orthorhombic SiAs2; r²SCAN+D4; shear modulus: 17 GPa; elastic modulus: 41 GPa
V2Ti2C3 (space group C2/m), He interstitial; DFT-r2SCAN; binding energy (BE) of one additional He atom: -2.86 eV; volume change on inserting one He atom: 5.0 Å^3; change in total cell magnetisation on addition of one helium atom: 0.00 μ_B